Q: What does PET-OMAD-S (machine-learned potential) give for Be2 S2 Se3 Zn3 (#160) (remark: without LO-TO splitting)?
A: The top optical phonon is 582 cm⁻¹.

Q: What does PBEsol+D3(BJ) give for Cd1 Te2 Zn1 (#156)?
A: The theoretical band gap is 0.82 eV.

Task: estimate the PET-OMAD-S (machine-learned potential) result for Ag1 Pd2 Zn1 (#225) (at 12 GPa).
Answer: volume 13.8 Å³ per atom

Task: estimate the DFT-LDA result for Hg1 Pd1 Zr4 (#123).
Answer: lowest optical phonon at the zone centre (negative if imaginary) 77.07 cm⁻¹